Q: What does HISS give for monoclinic CoPb2I6 (C2/m)?
A: The magnetic moment is 0.33 μB per atom.

Q: What does DFT-LDA give for tetragonal ordered Hf1.5Zr0.5Pd (P4mm) (remark: doubtful: it includes the strain energy of another functional's geometry)?
A: The formation energy is -0.51 eV per atom.

Task: estimate the DFT (r2SCAN) result for rhombohedral Ag3TaSSe3 (R3m).
Answer: lowest optical phonon at the zone centre (negative if imaginary) 35.85 cm⁻¹, mean electronic relative permittivity 4.854, long-wavelength refractive index (mean over directions) 2.203 and birefringence (extraordinary less ordinary index) 0.026

Q: What does DFT (PBEsol) give for cubic ScPtAgIn (F-43m)?
A: The lowest optical phonon at the zone centre (negative if imaginary) is 77.72 cm⁻¹ and the electrons' mean free path at 300 K is 5.160 nm.

Task: estimate the hybrid DFT (HSE06) result for orthorhombic YNi4Al (Cmmm).
Answer: bulk modulus 144 GPa

Q: What does PET-OMAD-S (machine-learned potential) give for TiIr2In (I4/mmm) (remark: without LO-TO splitting)?
A: The highest zone-center phonon is 242 cm⁻¹.

Q: What does DFT (PBEsol) give for monoclinic BaSr5Ni2O8 (C2) (remark: doubtful)?
A: The electron effective mass is 2.46 electron masses.

Task: estimate the DFT-LDA result for BaCuSn (P-6m2).
Answer: formation energy -0.39 eV per atom

Task: estimate the r2SCAN+SOC result for trigonal Cd3Hg2Zn3S8 (P3m1) (at a pressure of 4.5 GPa).
Answer: calculated band gap 1.08 eV

Q: What does SOGGA11 give for tetragonal CsNa2SbS4 (I-42m) (remark: doubtful)?
A: The electron effective mass is 2.25 electron masses.

Q: What does DFT (PBEsol) give for HfNb2N (P4/nmm)?
A: The lowest optical phonon at the zone centre (negative if imaginary) is 71.14 cm⁻¹, the resistivity from phonons at 300 K (in the basal plane) is 28.95 μΩ cm, the resistivity from phonons at 300 K (along c) is 48.01 μΩ cm, the electron-phonon coupling constant λ is 0.582 and the electrons' mean free path at 300 K is 4.010 nm.

Task: estimate the AM05 result for tetragonal Ti3RhNi2 (P4/mmm) (remark: doubtful: it includes the strain energy of another functional's geometry).
Answer: formation energy -0.48 eV per atom